Simulation summary

LuAg2GaS4 (I-4) by r2SCAN → hole eff. mass (directional harmonic avg.) 2.147 m_0
RuTaLiSi (F-43m) by rMS-RPBEl → hole eff. mass (directional harmonic avg.) 0.607 m_0
InHg2KSe4 (I222) by vdW-DF3-opt2 → hole eff. mass (directional harmonic avg.) 1.131 m_0
InBiSb2S6 (Cm) by v2-sregTM → hole eff. mass (directional harmonic avg.) 0.754 m_0
Rb2KTeH (P4/mmm) by r2SCAN+D3(BJ)-ATM → hole eff. mass (directional harmonic avg.) 0.809 m_0
ordered BiSbSTe1.5Se0.5 (Cm) by HSE06+D3(BJ) → hole eff. mass (directional harmonic avg.) 0.067 m_0, BiSbSTe2–BiSbSSe2 mixing energy (C2/m endmembers as reference) 9.949 meV atom⁻¹
Fe4VNb3Sb4 (P-43m) by r2SCAN → hole eff. mass (directional harmonic avg.) 0.955 m_0, highest phonon frequency at q = 0 for the cell used in the calculation 334.7 1/cm, NbFeSb–VFeSb mixing energy (F-43m endmembers as reference) 10.22 meV atom⁻¹
GaLiGeSeS3 (P1) by r2SCAN+D3(BJ)-ATM (remark: doubtful) → hole eff. mass (directional harmonic avg.) 0.712 m_0
Ga2BeSiN4 (I-42m) by LMBJ → hole eff. mass (directional harmonic avg.) 0.653 m_0
WAl6O12 (R-3) by r2SCAN → hole eff. mass (directional harmonic avg.) 1.017 m_0
Li2SnGeSe4 (Cm) by BEEF-vdW (remark: doubtful) → hole eff. mass (directional harmonic avg.) 0.522 m_0
CsSrP (P4/nmm) by r2SCAN → hole eff. mass (directional harmonic avg.) 1.062 m_0